DFT results

Formula, Case, Theory, Remark, Distance from W to its nearest atom [Å]
extra W atom in hydrogenated amorphous silicon carbide (SiC:H) with 42% H, "total cell charge +3, mean over cells of the lowest-energy site", r²SCAN, this method missed its lab check; the glass is a bond-switching model; charge or spin leaves the guest in some cells, 1.78